First-principles data

compound; space group; method; result
MgScON; P4/mmm; r²SCAN; "m_h* (ab plane) 0.26 mₑ; hole effective mass along [001] 5.5 mₑ"
Ta2VB4; Immm; r²SCAN; "ħω_p (intraband, unscreened) 5.27 eV; smallest principal value of unscreened ħω_p 4.97 eV; lowest plasmon excitation energy 23.72 eV; solar absorptance of an opaque sample 42 %; visible light transmittance of a 10 nm film 24 %; width of the hyperbolic frequency range 0.00 eV"
YOF (yttrium oxide fluoride); Fddd; r²SCAN; "electron effective mass along a 0.55 mₑ; electron effective mass along c 0.60 mₑ; m_e*[010] 0.61 mₑ"
AgAu5Sb6; C2/m; r²SCAN; "occupation n_5p per Sb atom 3.4; E_F-referenced center of mass of the occupied Sb 5p partial DOS -3.36 eV"